formula & system & method & remark & thermochemical onset at 0 K [eV] \\
\hline
gas-phase dissociative ionization e⁻ + AsH2(NHtBu) → AsH2⁺ + NHtBu + 2 e⁻ & - & r2SCAN-D4//ωB97X-D3(BJ) & not checked against measurements & 11.95 \\
gas-phase dissociative electron attachment e⁻ + tBuF → CH3CFCH3⁻ + CH3 & parent molecule: tert-butyl fluoride & ωB97M-V//ωB97X-D3(BJ) & not checked against measurements & 3.67 \\
electron-impact dissociative attachment of HfF$_{3}$Cl gas forming HfF$_{3}$ and Cl⁻ & - & B2GP-PLYP-D3(BJ)//ωB97X-D3(BJ) & not checked against measurements & 1.79 \\
gas-phase dissociative electron attachment e⁻ + WCp2H2 → WCpH2⁻ + Cp & - & ωB97M-V//ωB97X-D3(BJ) & not checked against measurements & 4.56 \\
gas-phase dissociative ionization e⁻ + GaMePh → GaMe⁺ + Ph + 2 e⁻ & - & PBE0-D3(BJ)//ωB97X-D3(BJ) & not checked against measurements & 9.60 \\
gas-phase dissociative ionization e⁻ + RhCp(C2H4)(CO) → Rh(C2H4)(CO)⁺ + Cp + 2 e⁻ & - & ωB97M-V//ωB97X-D3(BJ) & not checked against measurements; a ground state's spin is unsure & 10.76 \\
formation of the Ta(NH$_{2}$)$_{3}$⁺/NH$_{2}$⁻ ion pair in electron collisions with free Ta(NH$_{2}$)$_{4}$ molecules & - & B2GP-PLYP-D3(BJ)//ωB97X-D3(BJ) & not checked against measurements & 8.87 \\
polar dissociation of an isolated CoOCl molecule to CoO⁺ and Cl⁻ by electron impact & - & CCSD(T)//ωB97X-D3(BJ) & not checked against measurements; some of this molecule's thresholds have a large triples correction & 9.19 \\